r²SCAN+rVV10 predicts that polar orthorhombic (Pca21) HfO2 with Ti on 6.25% of the cation sites (clamped to the polar phase's (001) plane at +1% biaxial strain, in its own lowest orientation, one quasi-random Hf30Ti2O64 cell) has a mean Bader charge of Ti of 2.36 e, a mean Bader charge of Hf of 2.73 e and a mean Bader charge of O of -1.35 e.